Computed values

formula; system; functional; remark; result
CO2 adsorbed on bare Cu2O(111); coverage 0.81 per nm², intact; rev-vdW-DF2//r²SCAN+rVV10; "distant slab atoms move, so it may depend on the cell's size; the surface is metastable, as it has a lower form"; adsorption energy (negative if bound) -0.25 eV
aqueous cleavage of the Si-N bond of Si(NH2)2-NH in the ring Si(NH2)2NH(SiH2NH)2 (a cluster model of silicon nitride) by HF with H3O⁺; 3 further explicit waters, etchant at 1 mol/L, its parts already together, associative path; ωB97M-V/SMD//B3LYP-D4; "this method missed its lab check; probably overstates the barrier, as another protonated group would leave first; another path, with a much lower barrier, may be taken instead; ωB97M-V's Si-N barriers are far below those from measured etch rates"; "Gibbs energy barrier at 25 °C (largest rise from the reactants or any minimum reached first) 25.5 kJ/mol; log10 of the Eyring rate per bond in s⁻¹ (25 °C, 1 mol/L of preassociated etchant) 8.3"
gaseous IBr; name: iodine monobromide; PBE0-D3(BJ)//ωB97X-D3(BJ); "not checked against measurements; probably a little low, as the bonds to iodine come out too short"; "vertical electron affinity 1.54 eV; anion vertical detachment energy 3.46 eV"
isolated neutral Cl–Rb atom pair; lowest electronic state found; scalar-relativistic r²SCAN; -; "highest occupied orbital energy (0.2 Å apart) -5.61 eV; highest occupied orbital energy (0.25 Å apart) -6.36 eV; highest occupied orbital energy (0.3 Å apart) -6.36 eV; highest occupied orbital energy (0.35 Å apart) -5.84 eV; highest occupied orbital energy (0.4 Å apart) -4.83 eV; highest occupied orbital energy (0.45 Å apart) -4.14 eV"
polar orthorhombic ZrO2 (No. 29) with Y on 12.5% of cation sites, filling adjacent cation planes perpendicular to the b axis one after another, and compensating vacancies on 3.12% of O sites; stress-free, Zr28Y4O62 cell; HSE06; "not checked against measurements; the polar phase is strongly distorted"; "lattice constant a 5.251 Å; lattice constant b 5.119 Å; lattice constant c 5.121 Å"
amorphous In-Ga-Zn oxide (In:Ga:Zn = 1:3:2); O atom (bonded to 2 In and 1 Ga at 1.84 to 2.19 Å), defect-free, quenched sample 4; HSE06 on r²SCAN geometries; "such values missed their lab check; a learned potential made the glass"; quadrupole coupling C_Q of ¹⁷O 5.28 MHz
wurtzite Al0.67Sc0.33N with Ga on 50% of the cation sites; stress-free, one quasi-random Ga24Sc16Al8N48 cell; r²SCAN+rVV10; -; "mean Born effective charge of Ga (perpendicular to c) 2.70 e; mean Born effective charge of Ga (along c) 2.81 e; mean Born effective charge of Al (perpendicular to c) 2.66 e; mean Born effective charge of Al (along c) 2.72 e; mean Born effective charge of Sc (perpendicular to c) 3.03 e; mean Born effective charge of Sc (along c) 3.28 e"
alpha-quartz silicon dioxide; F_i center, charge 0, spin 1/2, about C1 symmetry, nucleus: F with 1 Si at 1.62 Å, part of the defect, 3.64 Å from the atom with the most spin; DD-PBE0 on HSE06 geometries; -; "isotropic ¹⁹F hyperfine coupling a -1.39 MHz; axial ¹⁹F hyperfine coupling b (A∥ = a + 2b) 3.20 MHz; net spin on the atom (in its Voronoi cell) 0.001 electrons"